crystal & case & functional & remark & reactive chemisorption energy, gas-phase reference (negative = exothermic) [eV] \\
\hline
MoO2Cl2/Cu(110), clean surface & coverage 0.93 per nm², reacted: split into MoO2Cl (on Cu) and Cl (on Cu), 1 Mo-Cl bond opened & r2SCAN+rVV10 & this method missed its lab check; other products may be lower & -3.09 \\
SF4 on clean monoclinic HfO2(-111) & coverage 0.76 per nm², reacted: split into SF3 (on Hf and O) and F (on Hf), 1 S-F bond opened & HSE06-D3//r2SCAN+rVV10 & not checked against measurements; other products may be lower & -2.86 \\
H2/Pd(111), clean surface & coverage 0.95 per nm², reacted: split into 2 × H (on Pd), 1 H-H bond opened & RPBE & the same calculation in r2SCAN+rVV10 missed its lab check; other products may be lower & -0.87 \\
SiMe3Cl adsorbed on bare rutile GeO2(110) & coverage 0.93 per nm², reacted: split into SiC3H9 (on O) and Cl (on Ge), 1 Si-Cl bond opened & r2SCAN+rVV10 & not checked against measurements; depends on the slab's thickness; other products may be lower & -1.94 \\
In(CH3)3 adsorbed on the clean GaP(110) surface & coverage 0.80 per nm², reacted: split into InC2H6 (on P) and CH3 (on Ga), 1 In-C bond opened & rev-vdW-DF2//r2SCAN+rVV10 & the same calculation in r2SCAN+rVV10 missed its lab check; other products may be lower & -1.71 \\
InMe3 adsorbed on GaN(10-10), with one OH on each top Ga and one H on each top N & coverage 1.01 per nm², reacted: split into InC2H7O (with OH from the surface, on O) and CH3 (on Ga), 1 In-C bond opened & ωB97M-V//r2SCAN+rVV10 & not checked against measurements; other products may be lower & -1.36 \\
B2H6/chlorinated rutile-TiO2(110) (Cl_t 2.6 nm⁻², Cl_br 2.6 nm⁻²) & coverage 0.87 per nm², reacted: split into B2H5 (on O) and H (on O), 1 B-H bond opened & rev-vdW-DF2//r2SCAN+rVV10 & not checked against measurements; depends on the slab's thickness; other products may be lower & -1.31 \\
ZrCl4 at the OH-terminated Si(111) surface, one OH per topmost Si & coverage 0.87 per nm², reacted: split into ZrCl3 (on O) and Cl (unbound), 1 Zr-Cl bond opened & rev-vdW-DF2//r2SCAN+rVV10 & not checked against measurements; an idealized termination; other products may be lower & -1.38 \\
SiH3(NiPr2) adsorbed on Si0.5Ge0.5(100)-(2×1), with one Cl on each dimer atom & coverage 0.82 per nm², reacted: split into SiC6H16NCl (with Cl from the surface, unbound) and H (on Ge), 1 Si-H bond opened & ωB97M-V//r2SCAN+rVV10 & not checked against measurements; one random arrangement of the alloy; other products may be lower & -1.14 \\